When Ra$_2$ZnBi$_2$ in Ibam, orthorhombic is calculated with HISS, the electron band mass is 0.51 m₀.
When Ag$_4$Ga$_4$Se$_3$S$_5$ in P1, triclinic is calculated with r2SCAN meta-GGA, the electron band mass is 0.15 m₀.
We ran r2SCAN meta-GGA on CaOBr in C2/m (remark: doubtful) and found that its electron band mass is 1.31 m₀.
When BaPdSe$_2$ in Cmcm, orthorhombic is calculated with r2SCAN meta-GGA, the electron band mass is 0.44 m₀.
We ran GLLB-SC on BeZnCd8S4Te6 in Pm and found that its electron band mass is 0.12 m₀.
When Mg$_6$Zn$_2$SeS$_5$Te$_2$ in Fmm2, orthorhombic is calculated with r2SCAN meta-GGA, the electron band mass is 0.26 m₀.
We ran r2SCAN+rVV10 on a sheet of ZrSn2PtSe8 in C2 (2 layers) and found that its electron band mass is 0.83 m₀.
We ran BEEF-vdW on MnGa2O4 in C2/m (remark: not the ground state) and found that its electron band mass is 0.29 m₀.
When strontium metaniobate in P-31m, trigonal is calculated with r2SCAN meta-GGA (remark: doubtful), the electron band mass is 1.66 m₀.
We ran r2SCAN meta-GGA on Rh$_2$As$_2$TeSe in P2$_1$, monoclinic and found that its electron band mass is 0.40 m₀.
When Cd5SSe4 in I-4m2 is calculated with r2SCAN+rVV10, the electron band mass is 0.10 m₀.
When BeZn$_4$S$_5$ in I-4m2, tetragonal is calculated with PBEsol+U, the electron band mass is 0.23 m₀.
When Al$_2$Si$_2$O$_7$ in C2/m, monoclinic is calculated with r2SCAN meta-GGA, the electron band mass is 0.42 m₀.
When Cu$_4$Ge$_2$SeS$_5$ in P1, triclinic is calculated with r2SCAN+D3(BJ)-ATM, the electron band mass is 0.11 m₀.
When TiSnPtSe$_6$ in P312, trigonal is calculated with HSE06 hybrid DFT, the electron band mass is 0.77 m₀.
We ran AK13 on Cs$_3$RbCa$_2$H$_8$ in Amm2, orthorhombic and found that its electron band mass is 1.36 m₀.
We ran GLLB-SC on Ge3SeTe2 in P3m1 and found that its electron band mass is 0.27 m₀.
When CdZn2STe2 in I-4m2 is calculated with r2SCAN+D3(BJ)-ATM, the electron band mass is 0.13 m₀.
When NaAgGaBO4 in I-4 is calculated with HSE06 hybrid DFT, the electron band mass is 0.38 m₀.
When HfZr$_2$S$_6$ in P-31m, trigonal is calculated with r2SCAN+D3(BJ) (remark: doubtful), the electron band mass is 0.66 m₀.
When Ag$_2$ClI in I-42d, tetragonal is calculated with DFT (PBEsol), the electron band mass is 0.19 m₀.
When Be$_2$SnSiAs$_4$ in I-4, tetragonal is calculated with HSE06 hybrid DFT, the electron band mass is 0.29 m₀.
We ran r2SCAN meta-GGA on Ca3MgHg4As4 in P1 (remark: doubtful: the gap is so narrow that the bands may be inverted) and found that its electron band mass is 0.14 m₀.
When a two-dimensional crystal of SnTeS$_4$ in C2/m, monoclinic (5-layer) is calculated with r2SCAN+D3(BJ) (remark: doubtful), the electron band mass is 0.40 m₀.
When a two-dimensional crystal of zirconium disulfide in R-3m, rhombohedral (1 ML) is calculated with vdW-DF3-opt1, the electron band mass is 0.47 m₀.
We ran DFT (PBEsol) on BeZn$_4$Se$_3$Te$_2$ in Imm2, orthorhombic and found that its electron band mass is 0.12 m₀.
When LaCrCl$_2$F$_4$ in I4/mmm, tetragonal is calculated with DFT (PBEsol) (remark: doubtful), the electron band mass is 0.87 m₀.
We ran HSE06+D3(BJ) on SiGeBi$_2$Te$_6$ in P31m, trigonal and found that its electron band mass is 0.16 m₀.
When a two-dimensional crystal of Re$_2$SeTe$_3$ in P-1, triclinic (2-layer) is calculated with r2SCAN+D3(BJ), the electron band mass is 1.21 m₀.
When B4AsP3 in P-43m is calculated with r2SCAN meta-GGA, the electron band mass is 0.31 m₀.
We ran DFT (PBEsol) on tantalum pentoxide in C2/m, monoclinic and found that its electron band mass is 0.72 m₀.
When Ga4SeSTe4 in Cm is calculated with HSE06 hybrid DFT (remark: doubtful), the electron band mass is 0.17 m₀.